With MGGAC, we obtain for BaSr3O8 in Pmm2 a R(589 nm) of 6.519 %, a 589 nm refractive index of 1.686, an imaginary refractive index (589 nm) of 0.000, a 193 nm refractive index of 1.845 and an imaginary refractive index (193 nm) of 0.152.
Calculations on MgSc2SnSi in Pmc21 with r²SCAN yield a R(589 nm) of 50.75 %, a 589 nm refractive index of 3.124, an imaginary refractive index (589 nm) of 2.892, a 193 nm refractive index of 1.343 and an imaginary refractive index (193 nm) of 2.432.
Calculations on ordered NbSe0.25S2.75 in Pm with r²SCAN+rVV10 yield a R(589 nm) of 42.16 %, a 589 nm refractive index of 4.338, an imaginary refractive index (589 nm) of 1.226, a 193 nm refractive index of 1.654 and an imaginary refractive index (193 nm) of 2.326.
Calculations on BaIn2O4 in P21/m with G0W0+BSE yield a R(589 nm) of 11.54 % and a 589 nm refractive index of 2.029.
With r²SCAN, we obtain for MgSc2Sn2 in P4/mbm a R(589 nm) of 51.78 %, a 589 nm refractive index of 2.865, an imaginary refractive index (589 nm) of 2.971, a 193 nm refractive index of 0.964 and an imaginary refractive index (193 nm) of 2.382.
With HSE06+BSE, we obtain for HfO6Sr2Zr in P4/m a R(589 nm) of 13.94 % and a 589 nm refractive index of 2.192.
Calculations on Ni4Si12TiZr in C2/m with r²SCAN yield a R(589 nm) of 51.08 %, a 589 nm refractive index of 3.696, an imaginary refractive index (589 nm) of 2.858, a 193 nm refractive index of 1.695 and an imaginary refractive index (193 nm) of 2.737.
Calculations on Zn2SnSeS3 in Cm with SOGGA11 yield a R(589 nm) of 20.67 %, a 589 nm refractive index of 2.656, an imaginary refractive index (589 nm) of 0.162, a 193 nm refractive index of 2.227 and an imaginary refractive index (193 nm) of 1.332.